Computed values

Task: estimate the transition-state theory on rev-vdW-DF2//r2SCAN+rVV10 result for the reaction HfCl4 → HfCl3* + Cl* at a full inhibitor layer of butanal (bound by butanal → C4H7O* + ½ H2; 4.0 per nm²), less one molecule per cell, on bare W(110) (1.48 nm² cell, gas at 10 Pa) (remark: not checked against measurements; with estimated vibrations).
Answer: log10 of the rate constant of the reaction from the adsorbed state in s⁻¹ (250 °C) 12.2

Task: estimate the transition-state theory on rev-vdW-DF2//r2SCAN+rVV10 result for the reaction pyrrole → NC4H4* + H* (by N-H scission, opening one of the surface's Si-O bonds) on methylated amorphous SiO$_{2}$ with 2.8 Si-CH$_{3}$/nm² and 1.4 OH/nm² (model of SiOCH) (1.45 nm² cell, gas at 10 Pa) (remark: this method missed its lab check on sticking probabilities; one patch of a glass that a learned potential made; the slab may have a lower form; with estimated vibrations).
Answer: log10 of the rate constant of the reaction from the adsorbed state in s⁻¹ (250 °C) -6.6

Q: What does transition-state theory on rev-vdW-DF2//r2SCAN+rVV10 give for the reaction AlMe2(OiPr) → AlMe(OiPr)* + Me* (AlMe2(OiPr) = isopropoxodimethylaluminium) at a full inhibitor layer of butanethiol (bound by BuSH → C4H9S* + ½ H2; 6.1 per nm²) on clean Cu(111) (1.48 nm² cell, gas at 10 Pa) (remark: not checked against measurements; from a constrained structure, not a true saddle; the inhibitors move aside, over an unknown barrier; with estimated vibrations)?
A: The log10 of the rate constant of the reaction from the adsorbed state in s⁻¹ (250 °C) is -34.2.

Q: What does transition-state theory on optB88-vdW//r2SCAN+rVV10 give for the reaction O-H* + WF6 → O-WF5* + HF at a full inhibitor layer of aniline (bound by aniline + OH* → C6H6N* + H2O; 4.5 per nm²), less one molecule per cell, on amorphous Al$_{2}$O$_{3}$ with 7.2 OH/nm² (1.11 nm² cell, gas at 10 Pa) (remark: not checked against measurements; from a constrained structure, not a true saddle; one patch of a glass that a learned potential made; the slab has a lower form; the true top may be higher; with estimated vibrations)?
A: The log10 of the rate constant of the reaction from the adsorbed state in s⁻¹ (400 °C) is 0.4.